Computed values

Compound; Symmetry; Theory; Magnetic moment per atom [Bohr magnetons per atom]
Tl2Pd2Sr; I4/mmm, tetragonal; r2SCAN meta-GGA; 0.00